Simulation summary

Task: estimate the HSE06 result for interstitial O near the interface of amorphous Al2O3 on amorphous SiO2 (2.7 Å into the amorphous Al2O3 from interface 1, bonded to 1 Al + 1 Si at charge 0, bonded to 3 Al at charge -2) (remark: one site in one model; a metastable level; includes a wider rearrangement of the stack; not converged with the cell's size; its depth differs with its charge; this method missed its lab check).
Answer: defect level (-1/-2) above EV of a-Al2O3 0.49 eV, depth of the (-1/-2) defect level below the conduction band edge of amorphous Al2O3 4.95 eV, defect level (-1/-2) above EV of a-SiO2 1.01 eV and depth of the (-1/-2) defect level below the conduction band edge of amorphous SiO2 6.46 eV